According to ωB97M-V//ωB97X-D3(BJ), the gas-phase dissociation SiCl2(NH3)⁺ → SiCl2 + NH3⁺ (remark: not checked against measurements) has a dissociation energy at 0 K of 3.10 eV.
At the scalar-relativistic r2SCAN level, an isolated neutral Cr–Te atom pair (lowest electronic state found) shows a highest occupied orbital energy (0.3 Å apart) of -6.22 eV, a highest occupied orbital energy (0.35 Å apart) of -4.22 eV, a highest occupied orbital energy (0.4 Å apart) of -5.26 eV, a highest occupied orbital energy (0.45 Å apart) of -5.25 eV, a highest occupied orbital energy (0.5 Å apart) of -5.05 eV and a highest occupied orbital energy (0.6 Å apart) of -4.29 eV.
At the r2SCAN+rVV10 with HSE06 band edges level, Si_As in monoclinic As2Te3 (on the 4i site with 6 Te neighbours at a mean 2.87 Å, in the growth that favours it most, with chemical potentials relative to the elements of -0.28 eV for Si and -0.02 eV for As) (remark: not checked against measurements) shows a formation energy with Fermi level at valence band top (charge +1) of 0.20 eV, a formation energy with Fermi level at valence band top (charge 0) of 0.61 eV, a formation energy with Fermi level at valence band top (charge -1) of 1.10 eV and a formation energy with Fermi level in mid gap of 0.58 eV.
According to HSE06, rock-salt LuTe (r2SCAN structure) (remark: without dispersion, so weakly bound layers or chains may lie too far apart; the lattice has imaginary phonons at 295 K in one or more functionals) has a product ρλ of resistivity and mean free path (constant mean free path) of 11.4 ×10⁻¹⁶ Ω m².
According to r2SCAN, H interstitial in amorphous InGaZnO4 (charge -1, with H bonded to Zn at 1.66 Å, Zn at 1.73 Å, and 2.49 Å from the nearest O) (remark: a learned potential made the glass; this method's wavenumbers just missed their lab check) has a highest harmonic wavenumber of H of 1559 cm-1 and a Bader charge of H of -0.47 e.
According to rev-vdW-DF2//r2SCAN+rVV10, the reaction aniline → NHPh* + H* (by N-H scission) on amorphous Al2O3 surface with 7.2 F atoms per nm² (1.11 nm² cell) (remark: r2SCAN+rVV10 missed its lab check on barriers; one patch of a glass that a learned potential made; the slab has a lower form) has a transition-state energy (relative to the separated reactants) of -0.08 eV.
At the r2SCAN level, Zr_Al in NiAl (Pm-3m, cubic) (remark: not checked against measurements) shows a formation energy relative to that of Zr's most stable site (extreme Ni-rich limit, where a native defect costs no energy) of 0.00 eV, a formation energy relative to that of Zr's most stable site (extreme Al-rich limit, where a native defect costs no energy) of 0.00 eV and a formation energy relative to that of Zr's most stable site (chemical potentials midway between their two extremes) of 0.00 eV.
According to transition-state theory on r2SCAN+rVV10, the etch step *Hf + *OH + HF(g) → *Hf-F + H2O(g) (HF turning OH into H2O) on a-HfO2, surface OH number density = 6.7 per nm² (1.19 nm² cell) (remark: not checked against measurements; one patch of a glass that a learned potential made; other bonds change too; the products lie above the transition state) has a log10 of the rate constant of crossing the barrier in s⁻¹ (from an intermediate, 25 °C) of 7.6, a log10 of the rate constant of crossing the barrier in s⁻¹ (from an intermediate, 250 °C) of 10.0 and a log10 of the rate constant of crossing the barrier in s⁻¹ (from an intermediate, 600 °C) of 11.2.
At the r2SCAN level, Ga_Zr in ferroelectric orthorhombic ZrO2 (remark: this charge state isn't settled) shows a Bader charge of the Ga atom (defect charge -3) of 0.93 e.
At the transition-state theory on r2SCAN+rVV10 level, the reaction N-H* + MoO2Cl2 → N-MoOCl2(OH)* on TiN(111) slab with NH groups filling all the positions that would continue the N sublattice (0.93 nm² cell, gas at 10 Pa) (remark: this method missed its lab check on sticking probabilities; crowded by its periodic images; the adsorbed molecule is an ion; the product can fall back, so it assumes a further step that takes 1 s) shows a log10 of the net rate per site in s⁻¹, ignoring competing reactions (150 °C) of 2.2, a log10 of the net rate per site in s⁻¹, ignoring competing reactions (250 °C) of -0.2, a log10 of the net rate per site in s⁻¹, ignoring competing reactions (350 °C) of -2.4 and a log10 of the net rate per site in s⁻¹, ignoring competing reactions (450 °C) of -3.9.
At the r2SCAN+rVV10 level, the reaction Al-O + NH3 → Al-NH2 + H-O of one molecule with one Al-O bond in HfAl2O5 glass (at one 1.85 Å bond picked as typical, with the attacked Al bonded to 5 O, and the leaving O to 3 Al at angles of 100° and 131° to the bond) (remark: a learned potential made the glass; other bonds change too; rough, as the saddle's unstable mode wasn't resolved) shows a zero-point correction to the transition-state energy (relative to the free gas and the empty glass) of 0.12 eV.
At the harmonic transition-state theory on optB88-vdW//rev-vdW-DF2 level, ring scission on Mo(321) (*cyclo[SiSiSi] → *SiSiSi) (remark: the same calculation in rev-vdW-DF2 missed its lab check on barriers; an adsorbate's atoms are at most weakly bonded to each other; the saddle has no imaginary mode on a rigid slab) shows a log10 of the forward rate constant in s⁻¹ (200 °C) of 11.7, a log10 of the forward rate constant in s⁻¹ (300 °C) of 11.8, a log10 of the forward rate constant in s⁻¹ (400 °C) of 11.9 and a log10 of the backward rate constant in s⁻¹ (300 °C) of -0.7.
At the optB86b-vdW on r2SCAN geometries level, Ru_Mo in MoN (Pnma, orthorhombic) (remark: not checked against measurements; the perfect host can distort, which makes this less sure) shows a solution energy (against bulk Ru and bulk Mo) of 1.88 eV.
According to r2SCAN+rVV10, Y,Si-codoped polar orthorhombic (Pca2_1) HfO2 with Y on 12.5% and Si on 6.25% of the cation sites and compensating vacancies on 3.12% of the O sites (stress-free, one quasi-random Hf26Y4Si2O62 cell) (remark: not checked against measurements; the polar phase is strongly distorted) has a mean optical permittivity of 4.46.
According to PBEsol on HSE06 geometries, v_N in beta-Si3N4 (charge +2, spin 1/2, on the N site with 3 Si at a mean 1.73 Å, about Cs symmetry, nucleus: Si with 3 N at 1.68 Å, 3.49 Å from the atom with the most spin) (remark: this charge is never the stable one; the isotropic part lacks core polarization) has an isotropic ²⁹Si hyperfine coupling a of -97.3 MHz and an axial ²⁹Si hyperfine coupling b (A∥ = a + 2b) of -13.1 MHz.
According to DD-PBE0 on r2SCAN+rVV10 geometries, TiO2:Al (rutile, 2 Al_Ti + 1 V_O in 16 f.u.) (lowest arrangement found, (101) film at -1% biaxial strain, space group P1) (remark: not checked against measurements; the rutile cell can't hold a distortion that may lower it; for one orientation of the dopants) has a calculated band gap of 3.31 eV.
According to HISS, the O-site N dopant in amorphous InGaZnO (In/Ga/Zn = 3/1/1) (at an O site originally bonded to In at 2.06 Å, In at 2.06 Å, In at 2.17 Å, Fermi level at the conduction band minimum, against ½N2 and ½O2) (remark: a learned potential made the glass; not checked against measurements, and a related check on crystals missed; one site in one model) has a formation energy (charge +1) of 5.46 eV and a formation energy (charge -1) of 3.58 eV.
According to r2SCAN on HSE06 geometries, O_i in HfZrO4 (Pc, monoclinic) (polar orthorhombic phase, Hf and Zr in alternate (001) planes, charge +1, spin 1/2, about C1 symmetry, nucleus: O with 2 Zr at 2.04 to 2.21 Å and 1 Hf at 2.14 Å, 2.45 Å from the atom with the most spin) (remark: this charge is never the stable one; in a test radical the isotropic part was over 25% off the all-electron value) has an isotropic ¹⁷O hyperfine coupling a of -7.20 MHz and an axial ¹⁷O hyperfine coupling b (A∥ = a + 2b) of -9.23 MHz.
According to PBEsol ΔSCF on r2SCAN+rVV10 geometries, a surface O atom (bonded to Si, and to Si of the adsorbate; level with the adsorbate-free surface's top heavy atom) beside the adsorbed product of the step O-SiMe2(NMe2)* + O3 → O-SiMe(NMe2)(CH2-OOOH)* (earlier: SiMe2(NMe2)2 binds at O-H and loses NMe2 as HNMe2) on (101)-oriented α-cristobalite SiO2 with a single-silanol surface concentration of 4.9 × 10¹⁴ cm⁻² (coverage 0.61 per nm²) (remark: its lab check passed, but had no case like this; the product may have lower forms) has a core-level O 1s binding energy (from the vacuum level of the adsorbate-free surface, calibrated to one measured line) of 537.79 eV and a core-level O 1s binding-energy shift (relative to the substrate's own line) of -0.15 eV.
At the r2SCAN ΔSCF level, an O atom (neighbours Ga at 1.88 Å (which has 4 O), In at 2.10 Å (5 O), In at 2.11 Å (4 O); 2.62 Å from the defect) at an O vacancy (charge 0; the missing O was bonded to 4 In; nearest metals In at 1.7 Å, In at 1.9 Å, In at 2.4 Å, In at 2.7 Å and In at 3.5 Å) in a-InGaZnO (In:Ga:Zn = 4:1:1) (remark: not checked against measurements; a learned potential made the glass) shows a core-level O 1s binding-energy shift (relative to its element's mean in the defect-free film) of 0.47 eV.
At the scalar-relativistic MP2 level, an isolated neutral Rh–Hf atom pair (lowest electronic state found, relative to the separate atoms) (remark: not checked against measurements) shows an interaction energy (1 Å apart) of 209.8 eV.
According to HISS, an O vacancy in the near-interface region of amorphous HfO2 on a single MoS2 layer (4.2 Å into the amorphous HfO2 from interface 1, at a site bonded to 3 Hf) (remark: one site in one model; one charge is only metastable; the same calculation in HSE06 missed its lab check) has a transition level above valence band of monolayer MoS2 (+1/0) of 2.91 eV.
At the HSE06 on r2SCAN geometries level, a Ga atom (bonded to 4 O at 1.82 to 1.86 Å) in Ga2O3 in the amorphous phase (defect-free, quenched sample 4) (remark: such values missed their lab check; a learned potential made the glass) shows a quadrupole coupling C_Q of ⁷¹Ga of -6.9 MHz.
According to PBEsol, the band of the scissor of SiH2 bonded to Ge and Si (mixed with the antisymmetric deformation of SiH3 bonded to Si; one mode per cell) at the reacting site after the step Si2H6(g) → Si2H5* + H* (at neighbouring atoms of two dimers in one row (bare Ge and bare Ge)) on bare germanium (001) surface with a 2×1 reconstruction (2.6 nm² cell) (remark: not checked against measurements; the product may have lower forms; rough, from few k-points) has an infrared intensity (per cell, summed over both in-plane directions) of 5.6 km/mol.